At the PET-MAD-S 1.6+D3(BJ) (machine-learned potential) level, monoclinic MgBePbGeAs4 (#5) shows an energy of formation of -0.2 eV/atom.